DFT results

Formula; Space group; System; Theory; Dissolution energy of gallium [eV]; Solution energy of Ga at the solubility limit [eV]; Change in supercell volume due to one Ga atom [Å3]; Solution enthalpy difference (at saturation minus from the element) [eV]
orthorhombic NbGe2; Pnma; Ga in dilute solid solution; LDA; 0.53; 0.81; 1.3; 0.28
monoclinic ReGe2; C2/m; Ga in dilute solid solution; r²SCAN; 0.35; 0.61; 0.4; 0.25
orthorhombic ScGe3; Cmcm; Ga in dilute solid solution; GGA-PBEsol; 0.05; 0.13; 0.2; 0.08
B2 CoSi; -; Ga in dilute solid solution; r²SCAN; -0.71; -0.14; 2.2; 0.56
tetragonal WGe2; I4/mmm; Ga in dilute solid solution; r²SCAN; -0.37; -0.25; -0.1; 0.11